Computed values

Within r²SCAN, diffusion of the pair of substitutional As and a vacancy on Si sites along the coincidence interface of C54 TiSi2(001) with Si-terminated 3C-SiC(111) (matched at 3:7 surface cells, rotated by 10.7°, SiC strained by 1.6% and 1%, with a the shortest axis and c the longest) (remark: this method missed its lab check; an idealized interface) is found to have a migration barrier E<sub>m</sub>, [110] direction of 2.04 eV, a migration energy in the plane, orthogonal to [110] of 2.04 eV, a minimum migration barrier over directions, relative to the bulk value of 1.34 eV and a migration barrier in the easiest direction minus the bulk's, plus the segregation energy of -0.86 eV.

The band of the twist of SiH2 bonded to C and Si (mixed with the antisymmetric Si-C stretch of C bonded to four Si; one mode per cell) at the reacting site after the step Si2H6(g) → Si2H5* + H* (at the two atoms of one dimer (bare Si and bare C)) on (2×1) reconstruction of clean Si(001) (2.4 nm² cell) was studied in r²SCAN+rVV10 (remark: the product may have lower forms), where its relative weight of the specified vibration in the band equals 52 %.

SiCl<sub>3</sub>CH<sub>3</sub>* → CH<sub>3</sub>* + SiCl<sub>3</sub>* on the Ni/Si-terminated NiSi(010) surface (b < a < c) was studied in r²SCAN+rVV10//rev-vdW-DF2 (remark: not checked against measurements), where its reaction energy E<sub>rxn</sub>, non-interacting separate adsorbates equals -1.12 eV.

Within HSE, the Cu<sub>Zn</sub>-V<sub>Zn</sub> complex in wurtzite ZnO in P6<sub>3</sub>mc (net spin 2 μB at charge -1 and 1 μB at charge -2, in a metastable form at charge -1) (remark: such values missed their lab check) is found to have a PL FWHM (0 K, electron capture, initial charge -1) of 0.40 eV.

A Zn atom (neighbours O at 1.91, 1.94, 1.97 and 2.47 Å; nearest metal Ga at 2.80 Å; 2.73 Å from the defect) at an O vacancy (charge +2; the missing O was bonded to 2 Ga and 1 Zn; nearest metals Ga at 2.0 Å, Ga at 2.4 Å, Zn at 2.7 Å, Ga at 3.5 Å and Ga at 3.7 Å) in a-GaZnO (Ga:Zn = 1:1) was studied in LAK ΔSCF on r²SCAN geometries (remark: not checked against measurements; a learned potential made the glass; without the cell's charged background, about 0.2 eV higher per unit of positive charge), where its Zn 2p core-level binding energy shift relative to the Zn average in the defect-free film equals 0.73 eV.

Vacancy-assisted Cu migration in cubic OsAl in Pm-3m (on Os's site, paired with a vacancy of Os) was studied in PBEsol on r²SCAN geometries (remark: the same calculation in r2SCAN missed its lab check; an upper bound), where its diffusion activation energy at constant vacancy concentration equals 2.90 eV.

Within RPBE on r²SCAN geometries, Ca on Al's site in Ti2AlC in P63/mmc (remark: not checked against measurements) is found to have a Ca impurity formation energy, referenced to bulk Ca and bulk Al of 2.34 eV.

Within ωB97M-V/C-PCM//B3LYP-D4, breaking of the Si-N bond of SiF<sub>2</sub>-NH in the cyclic cluster SiF<sub>2</sub>NH(SiH<sub>2</sub>NH)<sub>3</sub> (Si3N4 model) by the F⁻ anion in aqueous medium (3 further explicit waters, etchant at 1 mol/L, associative path) (remark: this method missed its lab check) is found to have a Gibbs energy of the third activated complex (Si-F bond forming) minus the summed Gibbs energies of the individual reactants at 25 °C of 55.8 kJ/mol, a Gibbs free energy of the fourth intermediate (adduct) relative to the separated reactants at 25 °C of 1.7 kJ/mol, a ΔG(isolated reactants → Si–N cleavage TS4) at 25 °C of 14.0 kJ/mol and a G(product complex) − G(separated reactants) at 25 °C of -36.9 kJ/mol.

Within r²SCAN, an Zr atom dissolved interstitially in amorphous Si<sub>3</sub>N<sub>4</sub> (charge +4, Fermi level at mid-gap, mean over cells' lowest sites) (remark: not checked against measurements; a learned potential made the glass; the guest binds to a flaw of the glass in some cells) is found to have a formation energy in the Zr-rich limit (bulk Zr reference) of 2.84 eV and a solution energy relative to a free zirconium atom of -2.83 eV.

The point defect Rh<sub>Ti</sub> in rutile TiO<sub>2</sub> (net spin 1 μB at charge 0 and 0 μB at charge -1) was studied in DD-r²SCAN (remark: depends on the cell's size; the host also self-traps holes; such values missed their lab check), where its vertical emission energy for radiative hole capture at charge state -1 equals 0.63 eV and its vertical photoionization energy for hole emission from charge state 0 equals 1.96 eV.

Within HSE06 at r²SCAN's lattice, the point defect N<sub>S</sub> in zincblende ZnS (charge -1, Td symmetry) is found to have a mean bond length d_N–Zn from the defect N to its 4 nearest Zn atoms (64-atom host supercell, 1×1×1 k-mesh) of 1.955 Å.

Within ωB97M-V/SMD//B3LYP-D4, the first transition state in the aqueous cleavage of the B-O bond of B(OH)2-OSi(OH)3 (a cluster model of borosilicate glass) by HF2⁻ (1 further explicit water, etchant at 1 mol/L, associative path; at this point: B-F forms and H transfer) is found to have a WBI of the B–O bond to the leaving group of 0.89, an IAO charge on the central B atom of 0.94 e, an IAO partial charge of the leaving oxygen atom of -0.89 e and a Wiberg bond order (WBO) of the forming boron–fluorine bond of 0.27.